## YMgZnAl (F-43m)
r2SCAN meta-GGA results
absorption of a small sphere in water (400 to 700 nm): 9.9 μm²/μm³
absorption of a small sphere in water (700 to 1350 nm): 7.1 μm²/μm³

## Au3Ga2Sn (Pmma)
r2SCAN meta-GGA results
computed band gap with spin-orbit coupling: 0.00 eV

## ZrRh$_2$Zn (P4/mmm)
r2SCAN meta-GGA results
interband ε2 (3 eV): 22
interband ε2 (5 eV): 10

## Ag$_2$VF$_8$ (C2/m)
r²SCAN+rVV10 results
site moments (Ag): 0.31 μB

## Sr$_2$Rh$_4$SnBi$_3$ (P-4m2)
r2SCAN meta-GGA results
remark: metallic, and in good metals electrons carry most of the heat
bulk over shear modulus: 3.89
longitudinal sound speed: 3.57 km/s
transverse sound speed: 1.56 km/s
mean sound speed: 1.76 km/s
Debye temperature: 183 K
minimum lattice thermal conductivity: 0.45 W/(m K)

## Sr2CaMoO6 (P21/c)
r2SCAN meta-GGA results
bulk modulus: 126 GPa

## Ta2CrFe (Cmcm)
r2SCAN meta-GGA results
mean Bader charge (Ta): 0.58 e
mean Bader charge (Cr): -0.17 e
mean Bader charge (Fe): -0.99 e

## Sc4SnBiN (Cmcm)
r2SCAN meta-GGA results
electrons per atom (filled shells, Bi 6s): 1.6
band centre from the Fermi level (filled shells, Bi 6s): -11.86 eV
electrons per atom (filled shells, Bi 6p): 3.9
band centre from the Fermi level (filled shells, Bi 6p): -3.36 eV
electrons per atom (filled shells, N 2p): 4.2
band centre from the Fermi level (filled shells, N 2p): -4.62 eV